First-principles data

Q: What does PBE+D3(BJ) give for BrIn2P (R3m)?
A: The K0 is 22 GPa.

Task: estimate the SevenNet-0 (machine-learned potential) result for La2MnCoSi2 (P-4m2).
Answer: K0 66 GPa

Q: What does PBE give for NbRh3 (Pm-3m)?
A: The K0 is 254 GPa.

As measured, Sn (Fd-3m) has a bulk modulus of 42.6 GPa (α (diamond cubic)).
Q: What does r2SCAN give for α-Sn (Fd-3m)?
A: The K0 is 44 GPa.

Task: estimate the r2SCAN result for NaNi2 (Fd-3m) (remark: doubtful).
Answer: K0 82 GPa

Task: estimate the PET-OMat-S (machine-learned potential) result for CoCu (Pmmn).
Answer: K0 166 GPa

Task: estimate the LDA result for Al2NP (R3m).
Answer: K0 115 GPa

Task: estimate the PBE result for GaAlP2 (R3m) (on the lattice of GaAlAs2).
Answer: K0 43 GPa